Ta3SiN4 (space group Pm-3m, no. 221) by r2SCAN => lattice mismatch strain on AlN(0001) (best symmetry-preserving match) 0.1 %, minimum matching area on AlN(0001) within 2% lattice mismatch 33 Å², epitaxial strain on AlN(0001) (best simple symmetry-preserving lattice match) 0.1 %, misfit strain for the best simple lattice match to AlN(0001) 0.1 %